First-principles data

Calculations on the (210) SrSi2-type barium disilicide surface with r²SCAN yield an E$_{vac}$ − E$_{F}$ of 3.21 eV.